DFT results

Compound; Space group; Case; Functional; Remark; Result
trigonal In3P2As; P3m1, trigonal; -; PET-OMat-S (machine-learned potential); -; lowest zone-centre optic mode frequency (negative when imaginary) 42.74 cm^-1
epsilon-FeSi; P213; at 8 GPa; DFT-PBE; -; lowest zone-centre optic mode frequency (negative when imaginary) 216.1 cm^-1
orthorhombic BaSrTi2O6 (BST 50/50); Amm2, orthorhombic; at 8 GPa; DFT-PBEsol; -; "length of lattice vector a 7.761 Å; lattice parameter b 5.490 Å; c lattice constant 5.490 Å; D_calc 5.916 g/cm³; nearest-neighbor distance averaged over all atoms 2.089 Å; d_min(Sr–first shell) 2.702 Å"
rhombohedral TaSiGeC; R3m, rhombohedral; -; PET-OMAD-S (machine-learned potential); without LO-TO splitting; highest optical phonon frequency at Γ 668 cm^-1